Calculated properties

HSE run on single Si vacancy in the near-interface region of HfO2 on (001)-oriented Si, 8.5 Å into the Si from interface 2, the lower (001) face of Si against HfO2, at a site bonded to 4 Si (remark: one site in one model) finished: net spin moment, q = +2 = 0.00 μB, shortest distance between Si atoms on opposite sides of the vacancy, charge state +2 = 3.71 Å
HSE run on Ga vacancy near the GaN(1-100)/SiO2 interface, 6.3 Å into the GaN from interface 1, at a site bonded to 4 N (remark: one site in one model; the defect moves or rebonds away from this site) finished: net spin moment, q = +2 = 1 μB, shortest distance between N atoms on opposite sides of the vacancy, charge state +2 = 1.42 Å, largest Hirshfeld-projected spin on any one atom, an N atom, charge state +2 = 0.42 μB
HSE run on O vacancy with added H and F near the interface of SiO2 on the polar faces of 4H-SiC, 0.9 Å into the amorphous SiO2 from interface 1, the Si face, (0001), of 4H-SiC against SiO2 (remark: one site in one model) finished: net spin moment, q = +1 = 1 μB, largest Hirshfeld-projected spin on any one atom, an Si atom, charge state +1 = 0.29 μB
HSE run on O vacancy near the interface of SiO2 on Si3N4 (model 2), 3.2 Å into the amorphous SiO2 from interface 1, at a site bonded to 2 Si (remark: one site in one model) finished: net spin moment, q = +2 = 0.00 μB, shortest distance between Si atoms on opposite sides of the vacancy, charge state +2 = 4.60 Å
HSE run on substitutional aluminum (Al_Ga) near the interface in an amorphous Al2O3-on-InGaZnO4 stack, both layers amorphous, 0.3 Å into the amorphous InGaZnO4 from interface 2, at a site bonded to 5 O (remark: one site in one model) finished: net spin moment, q = +1 = 1 μB, shortest interatomic distance from the Al atom to a bonded neighbour, O, charge state +1 = 1.806 Å, partial charge of the aluminum atom from intrinsic atomic orbitals, charge state +1 = 1.29 e, largest Hirshfeld-projected spin on any one atom, an O atom, charge state +1 = 0.49 μB
RPBE-D3(0) on r2SCAN+rVV10 geometries run on one N atom on free-standing monolayer h-BN with a four-atom hole (one N and its three neighbours) whose 6 rim atoms are replaced by O, where it lands finished: net spin magnetisation = 3 μB
HSE run on interfacial O-vacancy–NH complex at the amorphous SiO2/β-Ga2O3(-201) interface, 1.0 Å into the β-Ga2O3 from interface 1 (remark: one site in one model; the passivant doesn't stay bonded at the defect) finished: net spin moment, q = +4 = 2 μB, largest Hirshfeld-projected spin on any one atom, an N atom, charge state +4 = 1.01 μB
HSE run on Se_S in free-standing puckered monolayer GeS (remark: such sites, shapes and spins missed their lab check) finished: total spin magnetization for charge state -2 = 0.0 μB, d_min(Se–Ge) in charge state -2 = 2.51 Å, Se Bader charge, charge state -2 = -0.75 e
HSE run on interstitial boron near the interface between Si4O5N2 and Si(001), 0.5 Å into the amorphous Si4O5N2 from interface 2, bonded to 1 O + 2 Si at charge +1, bonded to 1 N + 1 O + 1 Si at charge -1 (remark: one site in one model) finished: net spin moment, q = 0 = 1 μB, shortest interatomic distance from the B atom to a bonded neighbour, O, charge state 0 = 1.360 Å, partial charge of the boron atom from intrinsic atomic orbitals, charge state 0 = 0.15 e, largest Hirshfeld-projected spin on any one atom, an Si atom, charge state 0 = 0.48 μB
HSE run on V_O–F complex near the Al2O3/GaN(0001) interface, 2.7 Å into the amorphous Al2O3 from interface 1, the Ga face, (0001), of GaN against Al2O3 (remark: one site in one model) finished: net spin moment, q = +1 = 0.00 μB, shortest interatomic distance from the F atom to a bonded neighbour, Al, charge state +1 = 1.760 Å, partial charge of the fluorine atom from intrinsic atomic orbitals, charge state +1 = -0.48 e
HSE run on O vacancy with 2 H atoms added near the interface between SiO2 and the polar faces of Al0.25Ga0.75N, 1.0 Å into the amorphous SiO2 from interface 1, the metal face, (0001), of Al0.25Ga0.75N against SiO2 (remark: one site in one model) finished: net spin moment, q = 0 = 0.00 μB
RPBE-D3(0) on r2SCAN+rVV10 geometries run on one N atom on free-standing graphene with a Stone-Wales defect, where it lands (remark: bonds of the sheet break open) finished: net spin magnetisation = 1 μB